Simulation summary

formula	space group	functional	result
AlAsSe<sub>3</sub>	No. 12	r²SCAN+rVV10	V<sub>zz</sub> at the Al nucleus 1.33 ×10²¹ V/m²; EFG asymmetry parameter η at the Al site 0.12; magnitude of the Al quadrupole coupling constant 4.73 MHz; highest-frequency Al NQR line 1.42 MHz; V<sub>zz</sub> at the As nucleus -14.7 ×10²¹ V/m²; EFG asymmetry parameter η at the As site 0.11
trinickel silicide	No. 59	r²SCAN	V<sub>zz</sub> at the Si nucleus 0.40 ×10²¹ V/m²; EFG asymmetry parameter η at the Si site 0.80
NiRh<sub>2</sub>Se<sub>2</sub>	No. 72	r²SCAN	V<sub>zz</sub> at the Ni nucleus -3.87 ×10²¹ V/m²; EFG asymmetry parameter η at the Ni site 0.73; magnitude of the Ni quadrupole coupling constant 15.2 MHz; highest-frequency Ni NQR line 8.23 MHz; V<sub>zz</sub> at the Rh nucleus 3.63 ×10²¹ V/m²; EFG asymmetry parameter η at the Rh site 0.73
C<sub>17</sub>H<sub>12</sub>ClN<sub>3</sub>O<sub>5</sub>	No. 2	r²SCAN+rVV10	V<sub>zz</sub> at the Cl nucleus 34.8 ×10²¹ V/m²; EFG asymmetry parameter η at the Cl site 0.14; magnitude of the Cl quadrupole coupling constant 68.7 MHz; highest-frequency Cl NQR line 34.5 MHz
Sc<sub>3</sub>Ni<sub>2</sub>Si<sub>3</sub>	No. 63	r²SCAN	V<sub>zz</sub> at the Ni nucleus 2.22 ×10²¹ V/m²; EFG asymmetry parameter η at the Ni site 0.80; magnitude of the Ni quadrupole coupling constant 8.70 MHz; highest-frequency Ni NQR line 4.79 MHz
La<sub>2</sub>AuInSe<sub>5</sub>	No. 36	r²SCAN+rVV10	V<sub>zz</sub> at the In nucleus -6.06 ×10²¹ V/m²; EFG asymmetry parameter η at the In site 0.62; magnitude of the In quadrupole coupling constant 113 MHz; highest-frequency In NQR line 18.3 MHz
TaMn<sub>4</sub>Ir	No. 216	r²SCAN	V<sub>zz</sub> at the Ta nucleus -0.94 ×10²¹ V/m²; EFG asymmetry parameter η at the Ta site 0.00; magnitude of the Ta quadrupole coupling constant 72.0 MHz; highest-frequency Ta NQR line 15.4 MHz; V<sub>zz</sub> at the Mn nucleus 1.27 ×10²¹ V/m²; EFG asymmetry parameter η at the Mn site 0.60
V<sub>4</sub>WCr<sub>5</sub>	No. 123	r²SCAN	V<sub>zz</sub> at the W nucleus 1.26 ×10²¹ V/m²; EFG asymmetry parameter η at the W site 0.00
YCuS<sub>2</sub>	No. 14	r²SCAN	V<sub>zz</sub> at the Y nucleus -4.96 ×10²¹ V/m²; EFG asymmetry parameter η at the Y site 0.46; V<sub>zz</sub> at the Cu nucleus 1.22 ×10²¹ V/m²; EFG asymmetry parameter η at the Cu site 0.75; magnitude of the Cu quadrupole coupling constant 6.48 MHz; highest-frequency Cu NQR line 3.53 MHz
BaAu<sub>5</sub>In<sub>2</sub>	No. 62	r²SCAN	V<sub>zz</sub> at the Ba nucleus 3.35 ×10²¹ V/m²; EFG asymmetry parameter η at the Ba site 0.79; magnitude of the Ba quadrupole coupling constant 19.1 MHz; highest-frequency Ba NQR line 10.5 MHz
Na3La2NpS6	C2/m	r²SCAN+rVV10	V<sub>zz</sub> at the La nucleus 5.15 ×10²¹ V/m²; EFG asymmetry parameter η at the La site 0.04; magnitude of the La quadrupole coupling constant 25.7 MHz; highest-frequency La NQR line 5.50 MHz
copper diselenite	No. 14	r²SCAN+U	V<sub>zz</sub> at the Cu nucleus -17.1 ×10²¹ V/m²; EFG asymmetry parameter η at the Cu site 0.25; magnitude of the Cu quadrupole coupling constant 91.1 MHz; highest-frequency Cu NQR line 46.0 MHz
TlAgInBr5	C2/c	r²SCAN+rVV10	V<sub>zz</sub> at the Tl nucleus -11.3 ×10²¹ V/m²; EFG asymmetry parameter η at the Tl site 0.76; V<sub>zz</sub> at the Ag nucleus -12.5 ×10²¹ V/m²; EFG asymmetry parameter η at the Ag site 0.05; V<sub>zz</sub> at the In nucleus -2.99 ×10²¹ V/m²; EFG asymmetry parameter η at the In site 0.25
Sr4CuAg3	Pmm2	r²SCAN	V<sub>zz</sub> at the Cu nucleus -2.77 ×10²¹ V/m²; EFG asymmetry parameter η at the Cu site 0.88; magnitude of the Cu quadrupole coupling constant 14.7 MHz; highest-frequency Cu NQR line 8.26 MHz
tetragonal ErNi2Ge2	I4/mmm	r²SCAN	V<sub>zz</sub> at the Ni nucleus 0.68 ×10²¹ V/m²; EFG asymmetry parameter η at the Ni site 0.00; magnitude of the Ni quadrupole coupling constant 2.66 MHz; highest-frequency Ni NQR line 1.33 MHz; V<sub>zz</sub> at the Ge nucleus 7.15 ×10²¹ V/m²; EFG asymmetry parameter η at the Ge site 0.00
Ba<sub>3</sub>Al	No. 63	r²SCAN	V<sub>zz</sub> at the Al nucleus 2.24 ×10²¹ V/m²; EFG asymmetry parameter η at the Al site 0.37; magnitude of the Al quadrupole coupling constant 7.94 MHz; highest-frequency Al NQR line 2.32 MHz
C<sub>6</sub>H<sub>4</sub>N<sub>3</sub>NaO<sub>3</sub>S	No. 14	r²SCAN+rVV10	V<sub>zz</sub> at the Na nucleus 0.34 ×10²¹ V/m²; EFG asymmetry parameter η at the Na site 0.04; magnitude of the Na quadrupole coupling constant 0.847 MHz; highest-frequency Na NQR line 0.424 MHz; V<sub>zz</sub> at the S nucleus -1.63 ×10²¹ V/m²; EFG asymmetry parameter η at the S site 0.85
K2TiSi6O15	P21	r²SCAN	V<sub>zz</sub> at the Ti nucleus 1.37 ×10²¹ V/m²; EFG asymmetry parameter η at the Ti site 0.10; magnitude of the Ti quadrupole coupling constant 8.16 MHz; highest-frequency Ti NQR line 1.75 MHz
ZnNiO(AsO<sub>4</sub>)	No. 62	r²SCAN+U	V<sub>zz</sub> at the Zn nucleus -10.1 ×10²¹ V/m²; EFG asymmetry parameter η at the Zn site 0.32; magnitude of the Zn quadrupole coupling constant 29.8 MHz; highest-frequency Zn NQR line 8.77 MHz; V<sub>zz</sub> at the Ni nucleus 2.60 ×10²¹ V/m²; EFG asymmetry parameter η at the Ni site 0.53
TiPd<sub>2</sub>Cu	No. 123	r²SCAN	V<sub>zz</sub> at the Ti nucleus 2.00 ×10²¹ V/m²; EFG asymmetry parameter η at the Ti site 0.00; magnitude of the Ti quadrupole coupling constant 11.9 MHz; highest-frequency Ti NQR line 2.56 MHz; V<sub>zz</sub> at the Pd nucleus -4.85 ×10²¹ V/m²; EFG asymmetry parameter η at the Pd site 0.00
Zr<sub>2</sub>MnNi<sub>2</sub>	No. 71	r²SCAN	V<sub>zz</sub> at the Zr nucleus -0.37 ×10²¹ V/m²; EFG asymmetry parameter η at the Zr site 0.24; magnitude of the Zr quadrupole coupling constant 1.57 MHz; highest-frequency Zr NQR line 0.466 MHz; V<sub>zz</sub> at the Mn nucleus 7.32 ×10²¹ V/m²; EFG asymmetry parameter η at the Mn site 0.42
ThRhSi<sub>3</sub>	No. 107	r²SCAN	V<sub>zz</sub> at the Th nucleus 5.94 ×10²¹ V/m²; EFG asymmetry parameter η at the Th site 0.00; magnitude of the Th quadrupole coupling constant 447 MHz; highest-frequency Th NQR line 134 MHz; V<sub>zz</sub> at the Rh nucleus -1.32 ×10²¹ V/m²; EFG asymmetry parameter η at the Rh site 0.00
ordered Ba<sub>3</sub>GaI<sub>1.5</sub>Br<sub>0.5</sub>	No. 12	r²SCAN+rVV10	V<sub>zz</sub> at the Ga nucleus 5.91 ×10²¹ V/m²; EFG asymmetry parameter η at the Ga site 0.82; magnitude of the Ga quadrupole coupling constant 24.4 MHz; highest-frequency Ga NQR line 13.5 MHz; V<sub>zz</sub> at the Br nucleus 3.65 ×10²¹ V/m²; EFG asymmetry parameter η at the Br site 0.13
SrAgZn<sub>2</sub>	No. 160	r²SCAN	V<sub>zz</sub> at the Sr nucleus -5.13 ×10²¹ V/m²; EFG asymmetry parameter η at the Sr site 0.00; magnitude of the Sr quadrupole coupling constant 37.8 MHz; highest-frequency Sr NQR line 6.31 MHz; V<sub>zz</sub> at the Ag nucleus 12.3 ×10²¹ V/m²; EFG asymmetry parameter η at the Ag site 0.00